Within r2SCAN+rVV10, HfO₂ in the antipolar Pbca structure, dual-substituted on the cation sublattice with 9.38% Ga and 9.38% V (no applied stress, one SQS realization with cell contents Hf₂₆Ga₃V₃O₆₄) (remark: not checked against measurements) is found to have a shortest pseudocubic lattice parameter of 4.941 Å, an intermediate axis length of the pseudocubic unit cell of 5.011 Å and a longest pseudocubic lattice parameter of 5.174 Å.

antipolar orthorhombic (Pbca) HfO2 with Sc on 12.5% of the cation sites and compensating vacancies on 3.12% of the O sites (clamped to the polar phase's (001) plane at 0% biaxial strain, in its own lowest orientation, one quasi-random Hf28Sc4O62 cell) was studied in r2SCAN+rVV10 (remark: not checked against measurements), where its shortest pseudocubic lattice parameter equals 5.030 Å, its intermediate axis length of the pseudocubic unit cell equals 5.056 Å and its longest pseudocubic lattice parameter equals 5.204 Å.

Within r2SCAN+rVV10, antipolar orthorhombic (Pbca) Hf0.5Zr0.5O2 with Lu on 6.25% of the cation sites and compensating vacancies on 1.56% of the O sites (clamped to the polar phase's (001) plane at 0% biaxial strain, in its own lowest orientation, one quasi-random Hf15Zr15Lu2O63 cell) (remark: not checked against measurements) is found to have a shortest pseudocubic lattice parameter of 5.051 Å, an intermediate axis length of the pseudocubic unit cell of 5.076 Å and a longest pseudocubic lattice parameter of 5.255 Å.

HfO₂ + 6.25 at.% Ca (cation basis), orthorhombic Pbca, antipolar, with 3.12% of O sites empty to balance the dopant charge (coherent with the (111) plane of the polar phase at -2% biaxial strain, in its own most stable orientation, one SQS supercell (Hf₃₀Ca₂O₆₂)) was studied in r2SCAN+rVV10 (remark: not checked against measurements), where its shortest pseudocubic lattice parameter equals 4.975 Å, its intermediate axis length of the pseudocubic unit cell equals 5.065 Å and its longest pseudocubic lattice parameter equals 5.204 Å.